hybrid DFT (HSE06) run on TaW (P-1), Mo substituting for Ta (site 3 of 4), 1 in 16 finished: substitution energy = -0.47 eV
HSEsol run on CrB-type manganese monoboride, (0 0 1) surface plane, 17.6 Å slab (remark: doubtful: it includes the strain energy of another functional's geometry) finished: surface energy = 2.82 J/m2
hybrid DFT (HSE06) run on tin monoarsenide, two-dimensional crystal finished: ionization potential = 5.75 eV
DFT (r2SCAN) run on monoclinic BaSr4SnS6 (C2/m, monoclinic) (remark: doubtful) finished: electron effective mass = 0.45 m_e
DFT-PBEsol run on monoclinic Ca2WO5 (C2, monoclinic), Sc_Ca, 1 in every 8 substituted finished: substitution energy = -0.10 eV
MACE-MPA-0 (machine-learned potential) run on tetragonal gallium sesquitelluride (I41md, tetragonal), Ti_Ga, 1 in every 12 substituted finished: substitution energy = -0.18 eV
SevenNet-l3i5+D3(BJ) (machine-learned potential) run on rhombohedral strontium metasilicate (R-3m, rhombohedral) finished: formation energy = -2.93 eV/atom [lab value: SrSiO3 (C2/c): formation enthalpy = -3.3868 eV/atom (298 K)]
HSE12 run on rhombohedral KCd2Zn2As3 (R-3m, rhombohedral), (11-20) surface plane, 6.3 Å slab (remark: doubtful: it includes the strain energy of another functional's geometry) finished: surface energy = 0.49 J/m2
DFT (r2SCAN) run on tetragonal MnFe4Ni5 (P4/m, tetragonal), (1 1 0) surface plane, 11.7 Å slab finished: work function = 4.13 eV
DFT (r2SCAN) run on Mn2Rh3Sb (P-3m1), (10-10) surface, 7.5 Å film finished: density of states within about 0.2 eV of the Fermi level = 0.528 states/eV per atom, spin polarisation near the Fermi level = 21.29 %, largest spin moment on one atom = 4.203 μB
DD-PBE0 run on monoclinic antimony sulphoiodide (C2/m, monoclinic), Te_I, 1 in every 12 substituted finished: calculated widest gap near the Fermi level = 1.073 eV, net spin moment of the cell = 1 μB, largest spin moment on one atom = 0.477 μB [lab value: undoped SbSI (phase not stated): band gap = 1.8 eV (indirect, microrods)]
r2SCAN+rVV10 run on Pt2SSe3 (P3m1) finished: density of states within about 0.4 eV of the Fermi level = 0.142 states/eV per atom
DFT (r2SCAN) run on tetragonal Mg4Cd4S4TeSe3 (I4/mmm, tetragonal) finished: volume = 21.3 Å³/atom
DFT (LDA) run on HgZn4S2Te3 (R3m), (11-20) surface, 6.2 Å film (remark: doubtful: it includes the strain energy of another functional's geometry) finished: surface energy = 0.42 J/m2
hybrid DFT (HSE06) run on tetragonal InGa2Al2N5 (I4mm, tetragonal), (1 1 0) surface plane, 8.6 Å slab finished: surface energy = 0.74 J/m2
HSEsol run on monoclinic Ni2Cu (C2/c, monoclinic), (0 0 1) surface plane, 4.0 Å slab (remark: doubtful: the cells may be in different spin or electronic states, so their differences needn't come from the stated change) finished: work function = 4.31 eV